Calculated properties

1. elementary step CH₂C(O)CHCO* + * → CHC(O)CHCO* + H* on Ru(101̄1): optB88-vdW//rev-vdW-DF2 (remark: the same calculation in rev-vdW-DF2 missed its lab check) intrinsic activation energy of the surface step, from the adsorbed reactant 0.93 eV
2. a-In–Ga–Zn–O with cation ratio In:Ga:Zn = 5:1:3, O atom (of a hydroxyl; neighbours Ga at 1.90 Å (which has 4 O), Zn at 1.99 Å (4 O); H at 0.966 Å; 0.97 Å from the defect) at interstitial H (charge +1; as a hydroxyl; nearest metals Ga at 2.4 Å, Zn at 2.5 Å, Zn at 2.6 Å, Zn at 3.1 Å and Ga at 3.2 Å), broadening of 1 eV, energy axis shifted so the ZnO peak matches experiment: LAK with a full core hole on r2SCAN geometries (remark: not checked against measurements; a learned potential made the glass; includes a lasting rearrangement of the glass) oxygen K-edge photoabsorption cross section at peak 1 of 3 1.40 Mb, oxygen K-edge photoabsorption cross section at peak 2 of 3 0.83 Mb, absolute height of the 3rd of 3 oxygen K-edge absorption peaks 0.43 Mb
3. L12 Cu3Au (Pm-3m): PBEsol + Boltzmann transport (remark: the same calculation in r2SCAN missed its lab check) carrier mean free path of the electrons at 295 K, as the ρλ product over the electron-phonon resistivity 30.4 nm, current-weighted average mean free path of electrons at 295 K 32.5 nm
4. aqueous cleavage of the Si-O bond of Si(OSi(OH)3)(OH)2-OSi(OH)3 (a cluster model of SiO2) by H3PO4, with 3 extra explicit water molecules and 1 M etchant, via an associative route: ωB97M-V/SMD//B3LYP-D4 (remark: this method missed its lab check) gas-phase electronic component of the free-energy barrier at 25 °C 10.6 kJ/mol, implicit solvation contribution to the free energy barrier at 25 °C -21.7 kJ/mol, ZPE contribution to ΔG‡ at 25 °C 9.5 kJ/mol, thermal enthalpy term in the activation free energy at 25 °C -6.7 kJ/mol, −TΔS‡ at 25 °C 71.6 kJ/mol
5. (010)-oriented monoclinic HfO₂ between two (001)-oriented TiN electrodes with O added at an areal density of 3.7 nm⁻², O atom (bonded to 1 Al at 1.84 Å and 2 Hf at 2.04 to 2.22 Å; bonded to the added Al; 2.0 Å into the monoclinic HfO2(010) from the electrode's outer plane) at Al on Ti's site (in the electrode's outer plane) in a stack: r2SCAN ΔSCF (remark: atoms' shifts narrowly missed their lab check; one small model of the interface) O 1s CLS vs. the same atom with the defect absent 0.27 eV
6. β-Si₃N₄ (P6₃/m), Si–O defect pair (Si_N–Oᵢ), charge 0, spin 1/2, on the N site with 3 Si at a mean 1.74 Å, about C1 symmetry, nucleus: Si with 3 N at 1.75 to 1.78 Å and 1 Si at 2.27 Å, 2.27 Å from the atom with the most spin: DD-PBE0 on HSE06 geometries (remark: this charge is never the stable one; the isotropic part lacks core polarization) ²⁹Si isotropic hyperfine coupling constant 32.7 MHz, anisotropic part b of the silicon-29 hyperfine interaction (where A∥ = a + 2b) 2.75 MHz
7. elementary step CH₂CO* + * → CH₂C* + O* on Cu(111): optB88-vdW//rev-vdW-DF2 (remark: not checked against measurements) surface reaction energy ΔE, each adsorbate in its own cell 0.56 eV
8. monoclinic HfO₂, Si–N defect pair (Si_Hf–Nᵢ), charge +2, C1 symmetry, local vibrational mode: the highest of 4: HSE06 at r2SCAN's lattice (remark: its lab check passed, but had no case like this) harmonic vibrational wavenumber 1378 1/cm
9. diamond-cubic Ge, H hopping between interstitial positions, path: the lowest for long-range travel, charge -1: DFT-HSE06 (remark: the same calculation in r2SCAN missed its lab check) migration volume ΔVm = ∂Em/∂P 0.1 Å3, biaxial strain sensitivity of the activation energy for migration, (001) plane, tension positive 0 meV/%, minimum strain derivative of the migration barrier over orientations, uniaxial stress along [110] (tensile strain positive) -20 meV/%, max. dE_m/dε over orientations (uniaxial stress ∥ [110], tensile ε > 0) 20 meV/%
10. wurtzite AlN with Be on 12.5% of the cation sites and Ge on 12.5% of the cation sites, stress-free, one quasi-random Al36Be6Ge6N48 cell: DFT (LDA) (remark: the same calculation in r2SCAN+rVV10 missed its lab check) ε∞,⊥ 4.70, ε∞,∥ 4.95
11. amorphous InGaZnO₄ with a low mass density of 4.75 g cm⁻³, 10 O atoms (those within 4 Å of the defect) at an O vacancy (charge 0; the missing O was bonded to 1 In and 3 Zn; nearest metals Zn at 1.6 Å, In at 1.6 Å, Zn at 2.3 Å, Zn at 3.0 Å and Zn at 3.1 Å): DFT-r2SCAN (remark: not checked against measurements; a learned potential made the glass; includes a lasting rearrangement of the glass) mean initial-state chemical shift in O 1s binding energy with respect to the same sites in the defect-free host 0.05 eV
12. the aqueous half-reaction [Cu(C2H7NO)(H2O)4]²⁺ + e⁻ ⇌ [Cu(C2H7NO)(H2O)2]⁺ + 2 H2O, ligand, in any protonation state: ethanolamine: LC-ωPBE-D3(BJ)/SMD//B3LYP-D4 with no outer waters and a literature proton hydration energy (remark: the same calculation in ωB97M-V/SMD missed its lab check; the method's mean absolute error on like measurements is 0.44 V) standard-state reduction potential referenced to SHE 0.55 V